- Cl on O's site in amorphous InGaZnO4 (cooled at 270 K/ps), at an O site originally bonded to Zn at 1.87 Å, Zn at 1.98 Å, In at 2.08 Å, In at 2.22 Å: r²SCAN (remark: a learned potential made the glass; not checked against measurements; one site in one model; includes a lasting rearrangement of the glass) reaction energy of filling the O vacancy (negative if favourable) (from ½Cl2, charge 0 when empty and +1 when filled, Fermi level at the conduction band minimum) -2.49 eV, reaction energy of filling the O vacancy (negative if favourable) (from ½Cl2, charge +2 when empty and +1 when filled, Fermi level at the conduction band minimum) -2.66 eV